Calculated properties

We ran GFN1-xTB (tight binding) on GaAl2As3 in P3m1 (-2% biaxial strain in the (11-20) plane) and found that its E_strained − E_unstrained is 6.551 meV per atom and its mean in-plane normal stress in the tension-positive convention is -2.356 GPa.